Simulation summary

At the r2SCAN level, tetragonal GeP shows a lattice parameter a of 3.535 angstrom, a cell length c of 5.723 angstrom, a ρ_calc of 4.810 g cm⁻³, an average nearest-neighbor distance ⟨d_NN⟩ of 2.384 angstrom and a separation of the closest pair of atoms of 2.384 angstrom. Experimentally, GeP (I4mm) has a = 3.544, c = 5.581 Å (tetragonal high-pressure phase (distorted NaCl), quenched, X-ray precession photographs) and a density of 4.9 g/cm³ (tetragonal high-pressure phase (distorted NaCl), quenched, X-ray density).
According to r2SCAN, cubic Zr₆In₂N (space group Fm3̄m) has a lattice parameter a of 9.007 angstrom.
According to r2SCAN, tetragonal Hf₃GeO₈ (space group I4̄2m) has a lattice parameter a of 4.984 angstrom and a cell length c of 10.44 angstrom.
According to r2SCAN+D3(BJ), a Se substitutional on Br in monoclinic PtBr₂I₂ (space group C2/m) (1 of 10 replaced) has a lattice parameter a of 8.305 angstrom, a b lattice parameter of 9.106 angstrom, a cell length c of 3.961 angstrom, a ⟨d_NN⟩ at the dopant site of 2.447 angstrom and a volume change per atom of -0.366 %.